reaction Ru(CH2CHCHCH2)(PhEt)* → Ru(cyclo[C(CHCH3)CHCHCHCHCH])(CH2CHCHCH2)* + H* on Ru(0001) precovered with 1.3 PhEt per nm², 1.59 nm² cell, PhEt: ethylbenzene
functional: harmonic transition-state theory on RPBE//rev-vdW-DF2
remark: may be too fast, as any rise to the separated fragments isn't counted; the reactant is unbound in this method, so this means little
log10 of the rate constant of the forward reaction in s⁻¹ at 200 °C: 6.5
log10 of the rate constant of the forward reaction in s⁻¹ at 300 °C: 7.6
log10 of the rate constant of the forward reaction in s⁻¹ at 400 °C: 8.4